Simulation summary

Formula; Space group; Case; Theory; Remark; Result
Ga7Zn2Ca2Sr; R-3m, no. 166; -; PBEsol; -; "density of states within about 0.4 eV of the Fermi energy 0.344 states/eV per atom; Voigt–Reuss–Hill shear modulus 33.64 GPa; modulus of elasticity (Hill average) 84.47 GPa; elastic stiffness constant C11 97.81 GPa; elastic stiffness constant C12 30.44 GPa; elastic stiffness constant C13 40.00 GPa"
LiF; I4/mmm, no. 139; O-on-F substitution (OF), 6.25% O doping, -1.6% biaxial strain in the (001) plane; PBEsol; -; "unit-cell parameter a 2.785 angstrom; length of lattice vector c 4.082 angstrom; mean dopant–neighbour distance over the 6 closest atoms 2.025 angstrom; ΔV/V (per-atom volumes) 0.827 %"
Zn2MgSe2Te; Imm2, no. 44; Ag-on-Mg substitution (AgMg), 1 out of 5; DD-RSH-CAM; -; "theoretical largest gap near E_F 1.279 eV; theoretical occupied-unoccupied gap 0.928 eV; net μ_spin per cell 1 μ_B; largest single-site spin moment (m_max) 0.232 μ_B"
Ta2MgS4; Imm2, no. 44; N-on-S substitution (NS) (4-fold site), 1 out of 20; r2SCAN; -; substitution energy E_sub 0.9 eV
Sn2Ag4Se5; P-1, no. 2; S-on-Se substitution (SSe) (next to 6 Sn), 1 out of 15; PBEsol; -; density of states within about 0.4 eV of the Fermi energy 0.452 states/eV per atom
Al2In2PSb3; P1, no. 1; Sn-on-Sb substitution (SnSb) (site 2 of 3), 1 out of 12; PET-OMat-S (machine-learned potential); -; substitution energy E_sub 0.8 eV
FeNaP (101) surface; P4/nmm, no. 129; 9.8 Å thick film; WC; doubtful: the result may owe much to the strain of another method's geometry; spin polarization P close to the Fermi level -31.86 %
Pb2AlTi5 (101) surface; I4/mcm, no. 140; 6.9 Å thick film; WC; -; work function φ 3.4 eV
A15 Cr3Rh; Pm-3n; Ni substituting for Rh, 1 in 8; HSE06; doubtful: the cells may differ in a second way, such as a distortion that only some of them made, so their differences needn't come from the stated change; density of states within about 0.4 eV of the Fermi energy 0.723 states/eV per atom
Al2NbHf3C2; P3m1, no. 156; neutral C interstitial (C_i), 32-atom supercell, elemental reference states; rev-vdW-DF2; doubtful: it includes the strain energy of another functional's geometry; ΔE_f 1.0 eV
GaAgRbF6 (100) surface; C2, no. 5; 8.6 Å thick film; PBEsol; -; "avg. NN distance r_NN 1.986 angstrom; film thickness t from the outermost nuclear positions 7.614 angstrom; minimum nearest-neighbour distance 1.786 angstrom"
Ba3Ir4Ge16; Fmmm; Ca substituting for Ba (18-fold site), 1 in 6; r2SCAN; -; "unit-cell parameter a 9.245 angstrom; b 9.248 angstrom; length of lattice vector c 22.35 angstrom; mean dopant–neighbour distance over the 18 closest atoms 3.480 angstrom; ΔV/V (per-atom volumes) -0.731 %"
Fe4Bi2SO8; Pm, no. 6; pair in the far arrangement; r2SCAN; not the ground state; "net μ_spin per cell 40 μ_B; largest single-site spin moment (m_max) 4.013 μ_B; pair association energy (negative favors association) -0.095 eV"
Zn2CdO3; Cmc2_1, no. 36; -; r2SCAN; -; electron effective mass m* 0.14 m0
NbTaN; P-3m1, no. 164; -; r2SCAN; -; "unit-cell parameter a 3.102 angstrom; length of lattice vector c 9.727 angstrom"
Ga3In2P3As2; R3m, no. 160; neutral Ga vacancy defect (VGa) (site 3 of 3), 40-atom supercell, elemental reference states; r2SCAN; doubtful; ΔE_f 4.4 eV